{"formula": "melt-quenched amorphous InGaZnO4 (quench rate 270 K/ps)", "case": "Zn atom (bonded to 3 O; 2.72 Å from the defect) at interstitial H (charge +1; as a hydroxyl; nearest metals Ga at 2.3 Å, Zn at 2.5 Å, Zn at 2.7 Å, In at 2.8 Å and In at 3.5 Å)", "xc": "LAK on r2SCAN geometries", "remark": "such values missed their lab check; a learned potential made the glass; includes a lasting rearrangement of the glass", "⁶⁷Zn quadrupolar coupling constant C_Q [MHz]": 49.8}